Q: What does r²SCAN+rVV10 give for a single Rh atom adsorbed on the Cl-passivated Si(100)-2×1 surface with one Cl per dimer atom?
A: The adatom–Si bond length (shortest) at the lowest-barrier diffusion transition state is 2.25 Å, the height h at the TS of the most favorable hop, above the top atom of the clean surface is -2.20 Å, the net Bader charge at the saddle point of the lowest-energy hopping path is -0.78 e and the abs(ms) of the adatom from Hirshfeld partitioning, saddle point of the lowest-barrier hop is 0.51 μ_B.